Q: What does r2SCAN+U give for CrMo2O6 (P42/mnm)?
A: The mass density is 5.75 g/cc and the signed distance to the hull of all other phases (positive above) is 4 meV atom⁻¹.

Q: What does r2SCAN meta-GGA give for LaTi3NbN5(130) surface (#36)?
A: The γ_surf is 1.2 J/m^2.

Task: estimate the r2SCAN meta-GGA result for CrB-type ThCo.
Answer: modulus of elasticity in shear 22.5 GPa and elastic modulus (E) 63 GPa

Task: estimate the r2SCAN meta-GGA result for NiCuZn2(111) surface (#225) (no spin).
Answer: workfunction 4.5 eV